r2SCAN run on Zr3Fe3GaGe2 [P-62m, #189] finished: mean atoms-in-molecules (AIM) charge on Zr = 1.47 e, mean atoms-in-molecules (AIM) charge on Fe = -0.18 e, mean atoms-in-molecules (AIM) charge on Ga = -0.80 e, mean atoms-in-molecules (AIM) charge on Ge = -1.52 e